Simulation summary

r²SCAN shifted to the HSE06 gap predicts that rhombohedral KRh(SeO4)2 in R-3, No. 148 has an ordinary index no at 589 nm (E ⊥ c) of 1.93 and a refractive index at 589 nm for light polarized along c of 1.89.
r²SCAN shifted to the HSE06 gap predicts that monoclinic uranyl(VI) iodate (UO2(IO3)2) in P21/c, No. 14 has a 589 nm refractive index for polarization 58° off the c-axis of 1.91, a refractive index at 589 nm for light polarized at 31° to a of 2.07 and a refractive index at 589 nm for light polarized along b of 2.09.
r²SCAN+rVV10 shifted to the HSE06 gap gives tetragonal copper tungsten selenide (Cu2WSe4) in P-42m, No. 111 an ordinary index no at 589 nm (E ⊥ c) of 3.29 and a refractive index at 589 nm for light polarized along c of 3.01.
r²SCAN+rVV10 shifted to the HSE06 gap gives monoclinic ScBr4 in C2/m, No. 12 a 589 nm refractive index for polarization 27° off the c-axis of 1.85, a refractive index at 589 nm for light polarized along b of 1.86 and a refractive index at 589 nm for light polarized at 17° to a of 2.00.